DFT results

amorphous In-Ga-Zn oxide (In:Ga:Zn = 4:1:1), H that isn't a hydroxyl's at an O vacancy holding one H (charge 0; with one electron trapped on metals)
functional: LAK on r2SCAN geometries
remark: not checked against measurements; a learned potential made the glass; such forms are almost never the stable ones; most sites may ionize in a larger cell; some sites aren't minima in HSE06; some sites ionize in HSE06; some sites have a separate and much higher structure than the next lower charge's
¹H hyperfine Fermi contact term (10-site average): 35 MHz
lowest isotropic hyperfine constant of ¹H across 10 sites: 7.0 MHz
maximum isotropic ¹H hyperfine coupling constant over 10 sites: 89 MHz
variability (1 SD) of the Fermi contact term of the ¹H hyperfine interaction across 10 sites: 31 MHz

a C dangling bond (backed by three C) near the interface of SiO2 on diamond(111), 0.9 Å into the diamond from interface 2
functional: HISS
remark: one site in one model; the same calculation in HSE06 failed its lab check on Si and SiC
defect effective U parameter centered on charge state 0: 3.60 eV